First-principles data

## Rh$_{3}$InGaS$_{2}$ (No. 166)
PET-OMat-S (machine-learned potential) results
bulk modulus: 111 GPa

## Cd$_{2}$HgC$_{3}$N$_{6}$ (No. 12)
DFT-PBEsol results
highest zone-centre vibration of the computed cell: 2016 cm⁻¹